- SO3 (P21/c), +2% biaxial strain in the (010) plane: HSE06+D3(BJ) (remark: without LO-TO splitting) highest optical phonon frequency at Γ 1561 cm-1
- La3AuGa2 (#123), biaxially strained by -2.25% in the (001) plane, cell otherwise fixed: GGA-PBEsol (remark: without LO-TO splitting) highest optical phonon frequency at Γ 143 cm-1
- ordered Cd0.5Zn0.5Te (#25): bond-order (force field) (remark: without LO-TO splitting) highest optical phonon frequency at Γ 236 cm-1
- cubic MgO2, uniaxial ε_[001] = +3%, ε_⊥ = 0: r²SCAN (remark: without LO-TO splitting) highest optical phonon frequency at Γ 893 cm-1